Computed values

strontium iodide (SrI₂) in R-3m, two-dimensional crystal, N = 2 layers by GW (G₀W₀@r²SCAN) → calculated band gap Eg 6.78 eV